Q: What does PET-OMat-S (machine-learned potential) give for intermetallic Pt3AuPd2Cu6 in I4mm (under biaxial strain of +3% in the (100) plane)?
A: The volume is 14.2 Å³/atom.

Q: What does HSE06 give for Ge2Pb3ZnO6 in P4mm?
A: The calculated band gap is 1.93 eV.

Task: estimate the PBE0@PBE result for Ga5Al3As8 (gallium aluminum arsenide) in Cm (under an applied pressure of 2 GPa).
Answer: calculated smallest direct gap 2.357 eV

Task: estimate the SCAN result for SnSiAs2 in I-42d.
Answer: reflectance at 589 nm 54.51 %, refractive index at 589 nm 3.972, extinction coefficient at 589 nm 3.194, refractive index at 193 nm 0.961 and extinction coefficient at 193 nm 2.240

Task: estimate the AM05 result for intermetallic IrCo3 in Imm2 (under biaxial strain of +1.6% in the (001) plane).
Answer: magnetic moment 1.30 μB/atom

Task: estimate the PBEsol result for V4FeSe4 (vanadium iron selenide) in I4/m (fixed V4FeS4 cell).
Answer: density of states within about 0.2 eV of the Fermi level 0.675 states/eV per atom, spin polarisation near the Fermi level 1.41 % and largest spin moment on one atom 1.842 μB

Task: estimate the HSE06 result for Sr2ScAuO6 in Fm-3m (at 6 GPa) (remark: doubtful).
Answer: hole mass (harmonic mean over directions) 2.402 m_e

Q: What does TASK give for CsYHgSe3 (cesium yttrium mercury selenide) in Cmcm (under uniaxial strain of +1.5% in the [010] direction, other dimensions fixed)?
A: The electron effective mass is 0.39 m_e.

Q: What does SevenNet-l3i5 (machine-learned potential) give for Ti2TeSe in P-6m2?
A: The elastic constant C44 is 73.11 GPa, the Poisson's ratio (Hill average) is 0.272, the longitudinal speed of sound in a polycrystal is 5.037 km/s, the transverse speed of sound in a polycrystal is 2.821 km/s and the elastic Debye temperature is 348.6 K.

Q: What does LDA give for CrIBr2 in C2 (AFM, alternating (001) planes) (remark: doubtful: it includes the strain energy of another functional's geometry)?
A: The energy relative to the ferromagnetic start is 3.31 meV per Cr atom.

Task: estimate the SevenNet-l3i5 (machine-learned potential) result for intermetallic Fe4CoIn5 in P4/mmm.
Answer: formation energy 0.27 eV/atom

Task: estimate the HSE06 result for La4CoBi2 in P21/m.
Answer: volume 32.0 Å³/atom

Task: estimate the LAK result for GaAl4BP6 in P3m1.
Answer: volume 19.4 Å³/atom

Q: What does SCAN give for hP12-tungsten diboride?
A: The density of states within about 0.4 eV of the Fermi level is 0.255 states/eV per atom.

Q: What does HSEsol give for C3H3BrN2S3 in P21/m?
A: The calculated smallest direct gap is 2.349 eV.

Task: estimate the r²SCAN result for InMgCu2Ag2Sc2 in P-4m2.
Answer: density of states within about 0.2 eV of the Fermi level 0.514 states/eV per atom, shear modulus (Hill average) 37.40 GPa, Young's modulus (Hill average) 98.78 GPa, elastic constant C11 155.4 GPa, elastic constant C12 41.81 GPa and elastic constant C13 79.26 GPa